DFT results

Formula  Case  Functional  Remark  Common logarithm of the rate constant in s⁻¹ for the adsorbed reactant to cross the barrier at 100 °C  Common logarithm of the rate constant in s⁻¹ for the adsorbed reactant to cross the barrier at 200 °C  Common logarithm of the rate constant in s⁻¹ for the adsorbed reactant to cross the barrier at 300 °C  Common logarithm of the rate constant in s⁻¹ for the adsorbed reactant to cross the barrier at 400 °C
hydroxylated Y2O3 (bixbyite) (111), 3.1 bridging OH/nm^2  reaction O-H* + InMe3 → O-InMe2* + CH4 (first ligand exchange), lateral cell area of 1.94 nm²  transition-state theory on r2SCAN+rVV10  this method missed its lab check on barriers  -2.8  0.5  2.7  4.2